First-principles data

BaSrAu2Bi2 in P-3m1 / r2SCAN+rVV10 / Ba 5d PDOS at EF (states/eV/Ba atom): 0.025 / Sr 4d PDOS at EF (states/eV/Sr atom): 0.020 / Au 5d PDOS at EF (states/eV/Au atom): 0.012 / Bi 6s PDOS at EF (states/eV/Bi atom): 0.005 / Bi 6p PDOS at EF (states/eV/Bi atom): 0.050
TaPNCl7 in P21/c / r2SCAN+rVV10 shifted to the HSE06 gap / refractive index at 589 nm at 38° to the c axis: 1.93 / principal refractive index at 589 nm (52° from a): 1.96 / refractive index nb at 589 nm: 1.96
Mg2Ni3O8 in C2/m / GW (G0W0 from r2SCAN) / theoretical smallest direct gap: 2.11 eV / VBM quasiparticle weight Z: 0.66 / Z_CBM: 0.67
CaAu4Ga2 in I4/mmm / r2SCAN / optical dielectric constant (real part, 633 nm): -19 / imaginary permittivity ε″ at 633 nm: 18
ZrCu2Ag in Fm-3m / r2SCAN / volume per atom: 15.4 Å3/atom
Sc3PdN in Cmcm / r2SCAN / net magnetization: 0.14 Bohr magnetons per atom
RbNpO2(CO3) in Pmn21 / r2SCAN / magnetization: 0.16 T
CaRu4P3 in P4/mmm / r2SCAN / average QTAIM atomic volume of Ca: 12.7 Å3 / average QTAIM atomic volume of Ru: 16.0 Å3 / average QTAIM atomic volume of P: 15.4 Å3
PuSnO in P4/nmm / HSE06 / theoretical Eg: 0.00 eV
NaAlSe2 in I4/mcm / r2SCAN / Al–Se nearest-neighbor distance: 2.41 angstrom / nearest-neighbour spacing d(Na–Na): 3.17 angstrom
C14H12N4O2S in P-1 / r2SCAN+rVV10 / formation energy: -0.07 eV/atom
Sr2Al7Sn in P-4m2 / r2SCAN / interband imaginary permittivity ε″ at 0.5 eV: 25 / interband imaginary permittivity ε″ at 0.75 eV: 22 / interband imaginary permittivity ε″ at 1 eV: 20 / interband imaginary permittivity ε″ at 1.25 eV: 21 / interband imaginary permittivity ε″ at 1.5 eV: 26 / interband imaginary permittivity ε″ at 2 eV: 32